Task: estimate the r2SCAN+SOC result for holes in sodium yttrium sulfide NaYS<sub>2</sub> (R-3m).
Answer: maximum PF/τ at 300 K 16 ×10¹⁰ W/(m K² s), maximum PF/τ at 600 K 43 ×10¹⁰ W/(m K² s) and maximum PF/τ at 900 K 64 ×10¹⁰ W/(m K² s)